| crystal | space group | method | result |
|---|---|---|---|
| half-Heusler TbPtSb | - | DFT (r2SCAN) | wavenumber ν̃ of the most intense IR line 123 1/cm; maximum IR mode intensity 61.0 km/mol; total IR intensity 107 km/mol; highest polar LO phonon frequency 155 1/cm |
| MgInGaTe$_4$ | I-4 | HSE06 with spin–orbit coupling | intrinsic σ/τ at 900 K 6.9e-05 ×10¹⁸ per Ω m s |